Simulation summary

PBEsol ΔSCF on r2SCAN+rVV10 geometries predicts that a Hf atom (in C4H12HfN2; bonded to 2 N, and to 4 O of the surface) of the adsorbed product of the step O-H* + O-Hf(NMe2)3* → (O)2Hf(NMe2)2* + HNMe2 (earlier: Hf(NMe2)4 binds at O-H and loses NMe2 as HNMe2) on amorphous HfO2 with 6.7 OH per nm² (coverage 0.84 per nm²) (remark: its lab check passed, but had no case like this; one small patch, and a learned potential made the glass; the product may have lower forms; less sure for a transition metal in a compound) has a Hf 4f7/2 chemical shift referenced to the substrate's own Hf 4f7/2 line of -0.27 eV.